Computed values

| formula | space group | functional | result | experiment |
|---|---|---|---|---|
| Fe<sub>2</sub>MoO<sub>4</sub> | Cm | r2SCAN | ρ 5.86 g/cm³; signed distance to the hull of all other phases (positive above) 81 meV per atom; cohesive energy per atom 5.40 eV/atom | - |
| Ag<sub>8</sub>Cd<sub>15</sub>Al<sub>8</sub>IrO<sub>32</sub> | I-4 | r2SCAN | ρ 6.40 g/cm³; signed distance to the hull of all other phases (positive above) 148 meV per atom; cohesive energy per atom 4.15 eV/atom; DOS at the Fermi level 0.04 per eV per atom | - |
| Y<sub>2</sub>Ge<sub>2</sub>O<sub>7</sub> | P2<sub>1</sub>/c | r2SCAN | ρ 4.69 g/cm³; signed distance to the hull of all other phases (positive above) 61 meV per atom; cohesive energy per atom 6.05 eV/atom | - |
| LiGeTaO<sub>5</sub> | P2<sub>1</sub>/c | r2SCAN | ρ 5.63 g/cm³; signed distance to the hull of all other phases (positive above) 5 meV per atom; cohesive energy per atom 5.97 eV/atom | - |
| Ag<sub>16</sub>Al<sub>15</sub>AsTe<sub>8</sub>Se<sub>24</sub> | P1 | r2SCAN | ρ 5.07 g/cm³; signed distance to the hull of all other phases (positive above) 33 meV per atom; cohesive energy per atom 3.44 eV/atom | - |
| Ti3N2 | Immm | r²SCAN+rVV10 | ρ 5.06 g/cm³; signed distance to the hull of all other phases (positive above) 5 meV per atom; cohesive energy per atom 6.60 eV/atom; DOS at the Fermi level 0.46 per eV per atom | - |
| PrSc24In7S48 | R3 | r²SCANh | ρ 3.43 g/cm³; signed distance to the hull of all other phases (positive above) 51 meV per atom | - |
| Y<sub>7</sub>HfPd<sub>8</sub>Bi<sub>8</sub> | F-43m | r2SCAN | ρ 9.33 g/cm³; signed distance to the hull of all other phases (positive above) 26 meV per atom; cohesive energy per atom 4.56 eV/atom; DOS at the Fermi level 0.25 per eV per atom | - |
| alpha-BaCaAlF<sub>7</sub> | - | r2SCAN | ρ 4.16 g/cm³; signed distance to the hull of all other phases (positive above) -5 meV per atom; cohesive energy per atom 5.51 eV/atom | - |
| Ni<sub>6</sub>SnTeSe | I4mm | r²SCAN+rVV10 | ρ 8.81 g/cm³; signed distance to the hull of all other phases (positive above) 16 meV per atom; cohesive energy per atom 4.44 eV/atom; DOS at the Fermi level 0.55 per eV per atom | - |
| hexagonal NbB<sub>2</sub> | - | r2SCAN | ρ 6.87 g/cm³; cohesive energy per atom 7.03 eV/atom; DOS at the Fermi level 0.33 per eV per atom | density 6.97 g/cm³ (hexagonal), cohesive energy 480.3 kcal/mol, or 6.943 eV per atom (derived from formation enthalpy at 298 K) |
| Sc<sub>2</sub>TaB<sub>6</sub> | P6/mmm | r²SCAN+rVV10 | ρ 6.51 g/cm³; signed distance to the hull of all other phases (positive above) -25 meV per atom; cohesive energy per atom 7.01 eV/atom; DOS at the Fermi level 0.17 per eV per atom | - |